Q: What does r2SCAN+rVV10 give for the etch step (*Si)Si(OH)3 + H(g) → *Si• + SiH(OH)3(g) (H• breaking the last Si-Si back bond) on hydrogen-terminated silicon (111) with one Si-H bond per top-layer atom (1.15 nm² cell)?
A: The dipole moment change Δμ$_z$ per cell (z pointing out of the surface, after minus before the step, any volatile product removed) is -0.03 e Å.